Computed values

Formula  Space group  Case  Method  Remark  Result
bond-breaking step CH₃CHCH₂* → CH₂CHCH₂* + hydrogen adatom on iridium (211) with a preadsorbed CO density of 7.3 nm⁻²  -  1.09 nm² cell  harmonic transition-state theory on r2SCAN+rVV10//rev-vdW-DF2  the same calculation in rev-vdW-DF2 missed its lab check on clean surfaces' barriers; the layer rearranges into a higher form than its reference, and a lower one may exist; the layer rearranges into a lower form than its reference; the layer has a lower arrangement that the search missed; the barrier may be too high, as the path starts above the reactants' lowest state  log10 of the backward rate constant in site⁻¹ s⁻¹ at 300 °C and unit coverages 6.5
tetragonal polymorph of HfO₂ (P42/nmc) with 6.25% of its cation sites taken by Y and 6.25% by V  -  stress-free, one quasi-random Hf28Y2V2O64 cell  DFT (LDA)  not checked against measurements; the tetragonal cell is distorted, and is tetragonal only on average  smallest of the three pseudocubic lattice parameters 5.016 Å; pseudocubic lattice parameter bpc, with apc ≤ bpc ≤ cpc 5.041 Å; largest pseudocubic lattice parameter 5.110 Å
polar orthorhombic (Pca21) ZrO₂ with La on 6.25% of the cation sites and Cl on 3.12% of the anion sites  -  stress-free, one quasi-random Zr30La2O62Cl2 cell, uniform polarization reversal with oxygen crossing the cation planes, through Pbcm  DFT-PBEsol  not checked against measurements  polarization switching barrier 107.4 meV per formula unit; ΔE(reversed − initial), same dopant site occupancy 24.2 meV per formula unit; spontaneous polarisation along c, taken as half the switched charge 61.8 μC/cm2
In on Si's site with added H near the interface of SiO2 on Si0.75Ge0.25(001) strained to Si  -  3.5 Å into the Si0.75Ge0.25 from interface 1  DFT (r2SCAN)  one site in one model; not checked against measurements  energy released on binding a free H atom when EF lies at the top of the Si₀.₇₅Ge₀.₂₅ valence band 2.11 eV; H binding energy Eb (free-atom reference, positive if bound, EF at Si₀.₇₅Ge₀.₂₅ midgap) 1.82 eV; H removal energy referenced to the free atom at EF = Ev + Eg of Si₀.₇₅Ge₀.₂₅ (positive if bound) 1.54 eV
B–O bond cleavage in B(OH)₂-OSi(OH)₃ (a borosilicate glass cluster model) by HF in aqueous solution  -  4 further explicit waters, etchant at 1 mol/L, an alternative to the lowest path found, associative path  r2SCAN-D4/SMD//B3LYP-D4  this method missed its lab check  Gibbs free energy of activation ΔG‡ at 25 °C for the greatest climb from the reactants or any previously reached minimum 38.7 kJ/mol
cubic BAs  -  (Si_As–Hᵢ) defect complex, in its lowest form at each charge  hybrid DFT (HSE06)  the pair may not be bound; a charge isn't stable at this strain; not checked against measurements  formation energy change ΔE_form at the VBM for defect charge -2 and a -1.5% hydrostatic change in cell volume 64 meV; change in defect formation energy at -2% biaxial strain in the (001) plane, most favorable orientation, charge state -2, Fermi level at the VBM -105 meV; change in defect formation energy at +2% biaxial strain in the (001) plane, most favorable orientation, charge state -2, Fermi level at the VBM -536 meV; E_form(ε = -1%) − E_form(ε = 0), uniaxial σ ∥ [110], q = -2, EF = EV, lowest-energy orientation -135 meV; E_form(ε = +1%) − E_form(ε = 0), uniaxial σ ∥ [110], q = -2, EF = EV, lowest-energy orientation -156 meV
the gas-phase ligand exchange Ni(CH2CHCH2)2 + GeH4 → NiH(CH2CHCH2) + GeH3CH2CHCH2  -  -  ωB97M-V//ωB97X-D3(BJ)  not checked against measurements  heat of reaction ΔH at 298 K 145.3 kJ/mol; Gibbs free energy of reaction at 100 °C and 1 bar 121.4 kJ/mol; Gibbs free energy of reaction at 200 °C and 1 bar 115.1 kJ/mol; Gibbs free energy of reaction at 300 °C and 1 bar 108.9 kJ/mol; Gibbs free energy of reaction at 400 °C and 1 bar 102.7 kJ/mol
amorphous InGaZnO4 (cooled at 3 K/ps)  -  Ga atom (neighbours O at 1.80, 1.83 and 1.83 Å; H at 1.70 Å; nearest metal Zn at 3.16 Å; 1.7 Å from the defect) at an O vacancy holding one H (charge +1; as H on metal; the missing O was bonded to 1 In, 1 Ga and 1 Zn; nearest metals Ga at 1.9 Å, Zn at 1.9 Å, In at 2.2 Å, Ga at 3.5 Å and Ga at 3.5 Å)  DFT (r2SCAN)  such values missed their lab check; a learned potential made the glass  C_Q (e²qQ/h) of ⁷¹Ga 12.2 MHz; quadrupolar asymmetry 0.64
ZrN  Fm-3m  Fe migration by the vacancy mechanism, on N's site, paired with a vacancy of N  PBEsol on r2SCAN geometries  the same calculation in r2SCAN missed its lab check  activation energy for diffusion with a frozen-in vacancy concentration 2.69 eV
HCO(a) → CO(a) + H(a) on the Rh(100) facet  -  -  rev-vdW-DF2  not checked against measurements  energy of reaction with all species adsorbed separately -0.65 eV
gas-phase dissociation Sb(tBu)Cl2⁺ → SbCl2 + tBu⁺  -  -  ωB97M-V//ωB97X-D3(BJ)  not checked against measurements  fragmentation energy at 0 K 0.41 eV
neutral Si–Ge bond hydrolysis in SiH₂(GeH₃)–GeH₃ (SiGe cluster model) in water  -  1 further explicit water, in pure water, direct path with no adduct  DLPNO-CCSD(T)/CBS//B3LYP-D4 plus ωB97M-V/SMD solvation  this method missed its lab check  G(reactant complex) − G(separated reactants) at 25 °C 22.6 kJ/mol; Gibbs free energy of the transition state (Si–O formation, Si–Ge cleavage and H transfer) relative to the separated reactants at 25 °C 153.9 kJ/mol; Gibbs energy ΔG of the post-reactive complex relative to the reactants at infinite separation (25 °C) -26.3 kJ/mol